formula & symmetry & system & theory & remark & electron affinity [eV] \\
\hline
PbSr$_{2}$ & Pnma & (001) surface plane, 15.1 Å film & HISS+SOC & - & 2.55 \\
AuScBaSe$_{3}$ & P2$_{1}$/m & (010) surface plane, 4.1 Å film & PBEsol & - & 3.62 \\
SrBaCl$_{4}$ & R$\bar{3}$m & (11$\bar{2}$0) surface plane, 5.0 Å film & PBEsol+D3(BJ) & - & 1.66 \\
SnGeBi$_{4}$Te$_{8}$ & P2/m & isolated sheet, 1 layer & HSEsol & - & 4.24 \\
CrCs$_{4}$Te$_{4}$ & I$\bar{4}$2m & (110) surface plane, 10.6 Å film & BEEF-vdW & - & 3.15 \\
MgBiO3 & R-3 & (11-20) surface, 11.1 Å film & PBEsol & - & 4.90 \\
Ag$_{2}$CaSiSe$_{4}$ & I222 & (100) surface plane, 3.5 Å film & MS-PBEl & - & 3.37 \\
InGa4As4Sb & Imm2 & (100) surface, 8.3 Å film & optB88-vdW & - & 4.05 \\
WTe2 & P-6m2 & sheet, 3 layers & LDA+SOC & doubtful & 4.07 \\
CsRb4F5 & C2/m & (010) surface, 4.0 Å film & r2SCAN & - & 0.43 \\
CdMgS$_{2}$ & Pmmn & (010) surface plane, 10.6 Å film & SCAN+rVV10 & - & 3.78 \\
In$_{3}$Sc$_{2}$N$_{5}$ & R3m & (11$\bar{2}$0) surface plane, 3.5 Å film & optPBE-vdW & - & 3.41 \\
Ga$_{3}$NP$_{2}$ & I$\bar{4}$m2 & (100) surface plane, 5.5 Å film & PBEsol & - & 4.82 \\
FrNbF6 & R-3 & (11-20) surface, 12.2 Å film & HSE06 & - & 3.60 \\
Ga$_{2}$CuAuO$_{4}$ & P$\bar{6}$m2 & (11$\bar{2}$0) surface plane, 7.5 Å film & HISS+SOC & - & 3.38 \\
palladium monoselenide & P4$_{2}$/mmc & (101) surface plane, 9.5 Å film & HSE06 & - & 5.07 \\
Al$_{2}$In$_{3}$Sb$_{5}$ & R3m & (11$\bar{2}$0) surface plane, 4.5 Å film & TASK & - & 3.22 \\
InSbS2Se & P21/m & sheet, 2 layers & r2SCAN+D3(BJ) & - & 4.31 \\
Mg$_{2}$SeTe & R$\bar{3}$m & (10$\bar{1}$0) surface plane, 10.4 Å film & LDA & - & 4.03 \\
Hg3Zn2Te5 & R3m & (11-20) surface, 4.5 Å film & r2SCAN & - & 3.54 \\
Zr$_{2}$HfCa$_{3}$N$_{6}$ & C2/m & (100) surface plane, 7.0 Å film & LDA & - & 2.87 \\
ZnCd$_{3}$S$_{2}$Se$_{2}$ & Amm2 & (010) surface plane, 15.8 Å film & TASK & - & 3.11 \\
Sr$_{5}$N$_{2}$S$_{2}$ & C2/m & (010) surface plane, 7.3 Å film & LDA & - & 1.80 \\
PdLaAs & P6$_{3}$/mmc & (11$\bar{2}$0) surface plane, 8.7 Å film & HSE06 & doubtful: this k-mesh is coarse for a metal & 3.15 \\
Ge$_{2}$Bi$_{2}$S$_{5}$ & P$\bar{3}$m1 & isolated sheet, 1 layer & rVV10 & - & 5.27 \\
GaIn$_{3}$Se$_{3}$S & - & isolated sheet & HSE06 & - & 4.17 \\
BiLuO$_{3}$ & R3c & (11$\bar{2}$0) surface plane, 11.8 Å film & r2SCAN & - & 3.05 \\
dialuminum tritelluride & Cc & (010) surface plane, 12.7 Å film & LAK & - & 3.74 \\
Ba2HgAsSb & P21/m & (100) surface, 15.3 Å film & SCAN & - & 2.54 \\
InZnAsSe & R3m & (11$\bar{2}$0) surface plane, 4.2 Å film & LDA & - & 3.50 \\
AgYSrSTe$_{2}$ & Cmcm & (010) surface plane, 7.1 Å film & HSE06 & - & 2.46 \\
HfZrTi2S8 & C2/m & sheet, 2 layers & rVV10 & - & 5.81 \\